{"formula": "PbSnTe2(10-14) surface", "sg": "R-3m", "xc": "r²SCAN+rVV10", "ionization potential (IP) [eV]": 4.44}
{"formula": "AgHgS(201) surface", "sg": "C2/m", "xc": "DFT (r2SCAN)", "ionization potential (IP) [eV]": 5.67}
{"formula": "Cd3ZnO4(210) surface", "sg": "Pmn21", "xc": "DFT (r2SCAN)", "ionization potential (IP) [eV]": 5.67}
{"formula": "Y3Au3Sb4", "sg": "I-43d", "case": "(110) surface", "xc": "DFT (r2SCAN)", "ionization potential (IP) [eV]": 4.57}
{"formula": "Ti4SnO10(-111) surface", "sg": "P-1", "xc": "DFT (r2SCAN)", "ionization potential (IP) [eV]": 7.92}
{"formula": "SrCaMn(PO4)2(01-1) surface", "sg": "P-1", "xc": "r²SCAN+U", "ionization potential (IP) [eV]": 5.92}
{"formula": "ZnAlAsS", "sg": "R3m", "case": "(11-20) surface", "xc": "r²SCAN+rVV10", "ionization potential (IP) [eV]": 5.76}
{"formula": "α-manganese(IV) oxide(110) surface", "xc": "r²SCAN+U", "ionization potential (IP) [eV]": 7.64}
{"formula": "ScCrO3", "sg": "Pnma", "case": "(121) surface", "xc": "DFT (r2SCAN)", "ionization potential (IP) [eV]": 5.28}
{"formula": "Ca2Nb2O7 (calcium pyroniobate)", "sg": "P-31m", "case": "(10-10) surface", "xc": "DFT (r2SCAN)", "ionization potential (IP) [eV]": 5.83}
{"formula": "Ba4PdO6(11-20) surface", "sg": "R-3c", "xc": "DFT (r2SCAN)", "ionization potential (IP) [eV]": 2.98}
{"formula": "CsK2Ho(PO4)2(0001) surface", "sg": "P-3m1", "xc": "DFT (r2SCAN)", "remark": "4f levels left out", "ionization potential (IP) [eV]": 5.40}